Calculated properties

hexagonal BeO(10-10)/tetragonal Mg$_2$NF(101), lattice match 2
functional: r2SCAN+rVV10
work of separation: 0.957 J/m²
shortest distance across: 1.68 Å
interface dipole: 1.34 eV

Fm-3m Pt(111) on P63/mmc Zr2InN(0001)
functional: r2SCAN+rVV10
work of separation: 6.19 J/m²
shortest distance across: 2.53 Å
contact potential: 1.19 eV